First-principles data

Calculations on substitutional C at the Si site near the interface between SiO2 and the polar faces of 4H-SiC (0.8 Å inside 4H-SiC from interface 1, SiO2/4H-SiC on the (0001) Si face) with HISS (remark: one site in one model; a metastable level in HSE06; includes a wider rearrangement of the stack; its depth differs with its charge; the same calculation in HSE06 missed its lab check) yield a transition level above valence band of 4H-SiC (+2/+1) of 1.06 eV and a transition level above valence band of 4H-SiC (+1/0) of 0.63 eV.